According to Boltzmann equation in r2SCAN, monoclinic GaAl$_2$N$_3$ (space group Cm) has a ratio of coherence conductivity κ$_c$ to total lattice thermal conductivity κ$_L$ at 300 K (BTE with the r2SCAN functional) of 0.00 %, a ratio of largest to smallest principal lattice thermal conductivity at 300 K from the phonon Boltzmann equation at the r²SCAN level of 1.48, a worst-direction phonon thermal conductivity k$_{ph}$ at 300 K (Boltzmann transport, r2SCAN) of 105.81 W m-1 K-1, a mean fractional phonon linewidth at T = 300 K from r²SCAN Boltzmann transport calculations of 0.30 % and an average lattice thermal conductivity at 300 K (r2SCAN) of 129.26 W m-1 K-1. At the Boltzmann equation in r2SCAN level, rhombohedral LiScS$_2$ (space group R$\bar{3}$m) shows a ratio of coherence conductivity κ$_c$ to total lattice thermal conductivity κ$_L$ at 300 K (BTE with the r2SCAN functional) of 4.00 %, a ratio of largest to smallest principal lattice thermal conductivity at 300 K from the phonon Boltzmann equation at the r²SCAN level of 2.78, a worst-direction phonon thermal conductivity k$_{ph}$ at 300 K (Boltzmann transport, r2SCAN) of 2.46 W m-1 K-1, a mean fractional phonon linewidth at T = 300 K from r²SCAN Boltzmann transport calculations of 5.40 %, a r2SCAN BTE lattice thermal conductivity at 300 K, averaged over x, y and z of 5.38 W m-1 K-1 and an average lattice thermal conductivity at 300 K for a grain size of 20 nm (r2SCAN) of 3.1 W m-1 K-1. According to Boltzmann equation in r2SCAN+rVV10, tetragonal ordered InAs$_{0.5}$P$_{0.5}$ (space group P$\bar{4}$m2) has a ratio of coherence conductivity κ$_c$ to total lattice thermal conductivity κ$_L$ at 300 K (BTE with the r2SCAN functional) of 0.00 %, a ratio of largest to smallest principal lattice thermal conductivity at 300 K from the phonon Boltzmann equation at the r²SCAN level of 1.07, a worst-direction phonon thermal conductivity k$_{ph}$ at 300 K (Boltzmann transport, r2SCAN) of 36.00 W m-1 K-1, a mean fractional phonon linewidth at T = 300 K from r²SCAN Boltzmann transport calculations of 0.80 % and a r²SCAN+rVV10 κ$_l$,avg at T = 300 K of 37.78 W m-1 K-1. According to Boltzmann equation in r2SCAN+rVV10, rhombohedral ordered In$_{0.5}$Ga$_{0.5}$As$_{0.5}$P$_{0.5}$ (space group R3m) has a ratio of coherence conductivity κ$_c$ to total lattice thermal conductivity κ$_L$ at 300 K (BTE with the r2SCAN functional) of 0.43 %, a ratio of largest to smallest principal lattice thermal conductivity at 300 K from the phonon Boltzmann equation at the r²SCAN level of 1.11, a worst-direction phonon thermal conductivity k$_{ph}$ at 300 K (Boltzmann transport, r2SCAN) of 20.28 W m-1 K-1, a mean fractional phonon linewidth at T = 300 K from r²SCAN Boltzmann transport calculations of 1.01 % and a r2SCAN BTE lattice thermal conductivity at 300 K, averaged over x, y and z of 21.77 W m-1 K-1. According to Boltzmann equation in r2SCAN+rVV10, trigonal Gd$_2$BiI$_2$ (space group P$\bar{3}$m1) has a ratio of coherence conductivity κ$_c$ to total lattice thermal conductivity κ$_L$ at 300 K (BTE with the r2SCAN functional) of 2.40 % and a mode-averaged phonon linewidth normalized by frequency at 300 K with the r2SCAN meta-GGA of 1.1 %. According to Boltzmann equation in r2SCAN, Li2SnSe3 (space group Cc) has a ratio of coherence conductivity κ$_c$ to total lattice thermal conductivity κ$_L$ at 300 K (BTE with the r2SCAN functional) of 2.82 %, a ratio of largest to smallest principal lattice thermal conductivity at 300 K from the phonon Boltzmann equation at the r²SCAN level of 1.60, a worst-direction phonon thermal conductivity k$_{ph}$ at 300 K (Boltzmann transport, r2SCAN) of 2.52 W m-1 K-1, a mean fractional phonon linewidth at T = 300 K from r²SCAN Boltzmann transport calculations of 1.78 % and a r2SCAN BTE lattice thermal conductivity at 300 K, averaged over x, y and z of 3.06 W m-1 K-1. According to Boltzmann equation in r2SCAN, monoclinic Na$_5$SiAs$_3$ (space group P2$_1$/c) has a ratio of coherence conductivity κ$_c$ to total lattice thermal conductivity κ$_L$ at 300 K (BTE with the r2SCAN functional) of 43.97 %, a ratio of largest to smallest principal lattice thermal conductivity at 300 K from the phonon Boltzmann equation at the r²SCAN level of 1.28, a worst-direction phonon thermal conductivity k$_{ph}$ at 300 K (Boltzmann transport, r2SCAN) of 0.61 W m-1 K-1, a mean fractional phonon linewidth at T = 300 K from r²SCAN Boltzmann transport calculations of 3.85 % and a r2SCAN BTE lattice thermal conductivity at 300 K, averaged over x, y and z of 0.68 W m-1 K-1. According to Boltzmann equation in r2SCAN, monoclinic trisodium antimonate (Na$_3$SbO$_4$) (space group P2/c) has a ratio of coherence conductivity κ$_c$ to total lattice thermal conductivity κ$_L$ at 300 K (BTE with the r2SCAN functional) of 11.53 %, a ratio of largest to smallest principal lattice thermal conductivity at 300 K from the phonon Boltzmann equation at the r²SCAN level of 1.55, a worst-direction phonon thermal conductivity k$_{ph}$ at 300 K (Boltzmann transport, r2SCAN) of 2.63 W m-1 K-1, a mean fractional phonon linewidth at T = 300 K from r²SCAN Boltzmann transport calculations of 2.79 % and a r2SCAN BTE lattice thermal conductivity at 300 K, averaged over x, y and z of 3.32 W m-1 K-1. At the Boltzmann equation in r2SCAN level, orthorhombic SrPrAl$_3$O$_7$ (space group Cmm2) shows a ratio of coherence conductivity κ$_c$ to total lattice thermal conductivity κ$_L$ at 300 K (BTE with the r2SCAN functional) of 17.55 %, a ratio of largest to smallest principal lattice thermal conductivity at 300 K from the phonon Boltzmann equation at the r²SCAN level of 1.28, a worst-direction phonon thermal conductivity k$_{ph}$ at 300 K (Boltzmann transport, r2SCAN) of 2.75 W m-1 K-1, a mean fractional phonon linewidth at T = 300 K from r²SCAN Boltzmann transport calculations of 2.34 % and an average lattice thermal conductivity at 300 K (r2SCAN) of 3.09 W m-1 K-1. According to Boltzmann equation in r2SCAN+rVV10, chalcopyrite silver thioaluminate has a ratio of coherence conductivity κ$_c$ to total lattice thermal conductivity κ$_L$ at 300 K (BTE with the r2SCAN functional) of 15.36 %, a ratio of largest to smallest principal lattice thermal conductivity at 300 K from the phonon Boltzmann equation at the r²SCAN level of 1.17, a worst-direction phonon thermal conductivity k$_{ph}$ at 300 K (Boltzmann transport, r2SCAN) of 1.00 W m-1 K-1, a mean fractional phonon linewidth at T = 300 K from r²SCAN Boltzmann transport calculations of 4.19 % and a r²SCAN+rVV10 κ$_l$,avg at T = 300 K of 1.11 W m-1 K-1. According to Boltzmann equation in r2SCAN, hexagonal CsCa(CO$_3$)F (space group P$\bar{6}$2m) has a ratio of coherence conductivity κ$_c$ to total lattice thermal conductivity κ$_L$ at 300 K (BTE with the r2SCAN functional) of 21.55 %, a ratio of largest to smallest principal lattice thermal conductivity at 300 K from the phonon Boltzmann equation at the r²SCAN level of 1.49, a worst-direction phonon thermal conductivity k$_{ph}$ at 300 K (Boltzmann transport, r2SCAN) of 1.47 W m-1 K-1, a mean fractional phonon linewidth at T = 300 K from r²SCAN Boltzmann transport calculations of 5.09 % and an average lattice thermal conductivity at 300 K (r2SCAN) of 1.7 W m-1 K-1. According to Boltzmann equation in r2SCAN, tetragonal Cu$_3$SbTe$_4$ (space group I$\bar{4}$2m) has a ratio of coherence conductivity κ$_c$ to total lattice thermal conductivity κ$_L$ at 300 K (BTE with the r2SCAN functional) of 1.58 % and a mean fractional phonon linewidth at T = 300 K from r²SCAN Boltzmann transport calculations of 1.51 %. At the Boltzmann equation in r2SCAN level, X2-yttrium oxyorthosilicate (space group C2/c) shows a ratio of coherence conductivity κ$_c$ to total lattice thermal conductivity κ$_L$ at 300 K (BTE with the r2SCAN functional) of 12.74 %, a ratio of largest to smallest principal lattice thermal conductivity at 300 K from the phonon Boltzmann equation at the r²SCAN level of 1.10, a worst-direction phonon thermal conductivity k$_{ph}$ at 300 K (Boltzmann transport, r2SCAN) of 3.59 W m-1 K-1, a mean fractional phonon linewidth at T = 300 K from r²SCAN Boltzmann transport calculations of 1.77 % and an average lattice thermal conductivity at 300 K (r2SCAN) of 3.7 W m-1 K-1. In the lab, it shows a thermal conductivity of 4.4 W/(m K) (monoclinic C, single crystal). According to Boltzmann equation in r2SCAN, rhombohedral ordered ZnSe$_{0.5}$S$_{0.5}$ (space group R3m) has a ratio of coherence conductivity κ$_c$ to total lattice thermal conductivity κ$_L$ at 300 K (BTE with the r2SCAN functional) of 0.71 %, a ratio of largest to smallest principal lattice thermal conductivity at 300 K from the phonon Boltzmann equation at the r²SCAN level of 1.06, a worst-direction phonon thermal conductivity k$_{ph}$ at 300 K (Boltzmann transport, r2SCAN) of 16.69 W m-1 K-1, a mean fractional phonon linewidth at T = 300 K from r²SCAN Boltzmann transport calculations of 1.51 % and an average lattice thermal conductivity at 300 K (r2SCAN) of 17.4 W m-1 K-1. At the Boltzmann equation in r2SCAN+rVV10 level, orthorhombic Na$_2$PdS$_2$ (space group Cmc2$_1$) shows a ratio of coherence conductivity κ$_c$ to total lattice thermal conductivity κ$_L$ at 300 K (BTE with the r2SCAN functional) of 6.00 %, a ratio of largest to smallest principal lattice thermal conductivity at 300 K from the phonon Boltzmann equation at the r²SCAN level of 4.86, a worst-direction phonon thermal conductivity k$_{ph}$ at 300 K (Boltzmann transport, r2SCAN) of 1.24 W m-1 K-1, a mean fractional phonon linewidth at T = 300 K from r²SCAN Boltzmann transport calculations of 3.00 % and a r²SCAN+rVV10 κ$_l$,avg at T = 300 K of 2.87 W m-1 K-1. At the Boltzmann equation in r2SCAN level, MgSnAsP (space group I212121) shows a ratio of coherence conductivity κ$_c$ to total lattice thermal conductivity κ$_L$ at 300 K (BTE with the r2SCAN functional) of 0.58 %, a ratio of largest to smallest principal lattice thermal conductivity at 300 K from the phonon Boltzmann equation at the r²SCAN level of 1.08, a worst-direction phonon thermal conductivity k$_{ph}$ at 300 K (Boltzmann transport, r2SCAN) of 12.81 W m-1 K-1, a mean fractional phonon linewidth at T = 300 K from r²SCAN Boltzmann transport calculations of 0.79 % and an average lattice thermal conductivity at 300 K (r2SCAN) of 13.4 W m-1 K-1.